## TaC in Fm-3m, Mo-for-Ta substitution (Mo_Ta), chemical potentials bounded by the elemental phases or spontaneous vacancy formation, competing compounds not considered
optB86b-vdW on r2SCAN geometries results
remark: not checked against measurements
defect formation energy of dissolved Mo, Ta-rich chemical potentials, bulk Mo reference: 0.72 eV
defect formation energy of dissolved Mo, C-rich chemical potentials, bulk Mo reference: 0.12 eV

## interstitial Pt in amorphous Pd78Cu6Si16, optimized from starting points in the largest free-volume pockets, avg. over sites
RPBE on r2SCAN geometries results
remark: not checked against measurements; a learned potential made the glass
solution energy with bulk platinum as the reference state: 0.35 eV

## Ru in P63/mmc, Cl bound to a monovacancy, vacancy creation plus Cl insertion beside 9 Ru, HCl dissociating to supply Cl and give off H2
r²SCAN results
remark: not checked against measurements
energy of solution ΔE_sol (ZPE not included): 4.61 eV
dissolution energy including zero-point vibrational energy: 4.60 eV

## an extra Cu atom in amorphous Si2N2O, charge 0, mean over cells' lowest sites
r²SCAN results
remark: not checked against measurements; a learned potential made the glass; charge or spin leaves the guest in some cells; an electronic state is unsure; the guest binds to a flaw of the glass in some cells
solution energy with bulk copper as the reference state: 2.04 eV
solution energy referenced to the isolated Cu atom: -1.85 eV